compound, space group, system, method, result
(11-20)-oriented ZrTaNb2N4 surface, "P3m1, no. 156", 4.5 Å thick film, DFT-PBEsol, DOS near EF (about ±0.2 eV) 0.763 states/eV per atom
SnGe3, "R3m, no. 160", "neutral tin vacancy, 28 atoms/cell", DFT (r2SCAN), mean outward displacement of first-shell atoms from the defect site -0.459 Å; maximum displacement of a host atom from its unrelaxed position 0.614 Å